Simulation summary

FeSc(BO3)2 (R-3, #148) | DFT-PBE | formation energy from the elements -2.4 eV/atom
Tl2Mn5Se6 (F222, #22) | DFT-r2SCAN | formation energy from the elements -0.8 eV/atom
TiTa5Sn2 (P-4m2, #115) | DFT-PBE | formation energy from the elements -0.1 eV/atom
La4Y7Mg7Zn2 (P4mm, #99), treated as non-magnetic | DFT-r2SCAN | formation energy from the elements -0.1 eV/atom
Li4Co3CrO8 (R-3m) | r²SCAN+U | formation energy from the elements -1.9 eV/atom
trigonal B2O3 | DFT-PBE | formation energy from the elements -2.4 eV/atom; vs measured: formation enthalpy = -1272.8 kJ/mol (hexagonal, 298 K)
Be3P4O13 (P1, #1) | DFT-r2SCAN | formation energy from the elements -2.5 eV/atom
Na3Ag2Cu(CN)6 (C2/m) | DFT-r2SCAN | formation energy from the elements 0.0 eV/atom